Within G0W0@r2SCAN (with r2SCAN's spin-orbit coupling added), Sr2SnO4 (P42/ncm, no. 138) is found to have a smallest direct bandgap in single-shot GW (G₀W₀) with spin–orbit effects of 5.32 eV and a smallest vertical gap minus band gap by single-shot GW including spin-orbit effects of 0.00 eV.